First-principles data

1. MgNi4Sb (F-43m): DFT (LDA) D(E) averaged from about 0.2 eV below to about 0.2 eV above E$_F$ 0.858 states/eV per atom
2. AuSn$_2$Sb (R$\bar{3}$m, rhombohedral): DFT-PBEsol ΔE$_f$ -0.1 eV atom⁻¹
3. TiAuZnAl (Pmmm, orthorhombic): MS-B86bl D(E) averaged from about 0.2 eV below to about 0.2 eV above E$_F$ 0.529 states/eV per atom, ⟨v$_F$⟩ 4.688 10⁵ m/s
4. TiTeH$_2$ (R$\bar{3}$m, rhombohedral), on the lattice of HfTeH2: rSCAN calculated band-gap energy 0.0 eV
5. ordered HgS$_{0.5}$Te$_{0.5}$ (R3m, rhombohedral): DFT-r2SCAN V/N 31 Å^3/atom
6. Na$_4$BaP$_2$ (R$\bar{3}$m, rhombohedral): DFT-r2SCAN lowest Γ-point phonon frequency excluding acoustic modes (imaginary reported as negative) 66.43 cm-1, average electronic part of the relative permittivity 6.892, polarization-averaged long-wavelength refractive index 2.625
7. AlCo$_2$Ni (P4/mmm, tetragonal): DFT-r2SCAN lowest Γ-point phonon frequency excluding acoustic modes (imaginary reported as negative) 182.7 cm-1
8. SrMgPt$_2$Ga$_4$ (Amm2, orthorhombic): TPSS (remark: doubtful: it includes the strain energy of another functional's geometry) ΔE$_f$ -0.6 eV atom⁻¹
9. HfZrAu$_4$Cu$_2$Zn$_4$ (C2/m, monoclinic): DFT-HSE06 ΔE$_f$ -0.3 eV atom⁻¹
10. Au3TaTe4 (P-43m): DFT (LDA) (remark: doubtful: the result may owe much to the strain of another method's geometry) calculated band-gap energy 0.9 eV
11. Pb2AlTaO6 (Fm-3m), -3% biaxial strain in the (001) plane: OFR2 V/N 12 Å^3/atom
12. Pb$_3$O$_4$ (Pbam, orthorhombic), -0.75% biaxial strain in the (100) plane: DFT-r2SCAN calculated E$_g$ (direct) 1.935 eV
13. IrAl$_2$ (Immm, orthorhombic): MACE-MPA-0 (machine-learned potential) K$_0$ 195 GPa
14. TiTa$_4$Mo (C2/m, monoclinic), +0.75% uniaxial strain along [100]: EAM (force field) strain-induced change in total energy 0.468 meV per atom, uniaxial stress (+ tensile, − compressive) 1.146 GPa
15. KHfF5 (Immm): DFT-r2SCAN total (electronic + ionic) dielectric constant 8
16. BaInGeH (P3m1, trigonal): PBEsol on HSE06 bands with spin–orbit coupling isotropic average of the electron mobility at room temperature 1826 cm²/Vs, electron mobility perpendicular to the c axis at room temperature 2499 cm²/Vs, 300 K electron mobility along the crystallographic c-axis 479.1 cm²/Vs, μ$_p$ at room temperature (isotropic average) 886.2 cm²/Vs, μ$_h$,ab (300 K) 1246 cm²/Vs, μ$_h$,c (300 K) 167.0 cm²/Vs